Simulation summary

CdAl2GeSbAs3 [Cm] / LDA / bulk elastic modulus 65 GPa
In2AlGaN2Sb2 [Pm] / GGA-PBEsol / bulk elastic modulus 44 GPa
VGe2W3 [P4/mmm] / HSE / bulk elastic modulus 240 GPa
Li2Hg2PSb [R3m] / r²SCAN / bulk elastic modulus 48 GPa
YIn2Sc3O6 [C2/m] / GGA-PBEsol / bulk elastic modulus 119 GPa
lead calcium tin telluride Pb2CaSnTe4 [P2/m] / GGA-PBEsol / bulk elastic modulus 44 GPa
La2Sc2Si2N [I4/mmm] / PET-MAD-S 1.6 (machine-learned potential) / bulk elastic modulus 70 GPa
intermetallic BaLa2Ga3 [P4/mmm] / HSE / bulk elastic modulus 43 GPa